Calculated properties

dry ice (CO2)
functional: r2SCAN+rVV10
self-trapped hole (STH) binding energy: 0.03 eV
single-particle level of the hole polaron measured from the VBM: 0.47 eV